Computed values

Compound & Case & Theory & Remark & Initial-state O 1s core-level binding energy shift relative to the O average in the defect-free film [eV] & ΔE$_B$(O 1s, initial state) with respect to the same site in the defect-free cell [eV] \\
\hline
a-InGaZnO$_4$ at a low density of 4.75 g/cm³ & O atom (bonded to 1 In and 3 Zn; 3.28 Å from the defect) at an O vacancy (charge 0; the missing O was bonded to 1 In, 1 Ga and 1 Zn; nearest metals In at 1.6 Å, Ga at 1.7 Å, Zn at 1.8 Å, In at 3.7 Å and Zn at 4.0 Å) & r2SCAN meta-GGA & not checked against measurements; a learned potential made the glass; with the core hole its sign may differ & 0.53 & -0.23 \\